First-principles data

ScInSe<sub>3</sub>, 2D slab / RPBE (remark: doubtful) / CBM depth below vacuum 4.1 eV